crystal & system & theory & remark & ¹¹⁵In hyperfine tensor average (A_xx + A_yy + A_zz)/3 [MHz] & A_min(¹¹⁵In) (hyperfine principal value of smallest magnitude) [MHz] & principal ¹¹⁵In hyperfine coupling constant of intermediate magnitude [MHz] & principal hyperfine parameter A_ii of ¹¹⁵In (largest in magnitude) [MHz] \\
\hline
amorphous InGaZnO4 (cooled at 3 K/ps) & In atom (neighbours O at 2.07, 2.08, 2.21, 2.27, 2.31 and 2.37 Å; nearest metal Zn at 3.06 Å; 4.49 Å from the defect) at an O vacancy (charge +1; the missing O was bonded to 1 In, 1 Ga and 1 Zn; nearest metals Ga at 1.6 Å, Zn at 1.8 Å, In at 2.0 Å, Zn at 3.4 Å and In at 3.4 Å) & LAK on r2SCAN geometries & not checked against measurements; a learned potential made the glass; the isotropic part lacks core polarization; this form is never the stable one in HSE06 & 114 & 110 & 111 & 122 \\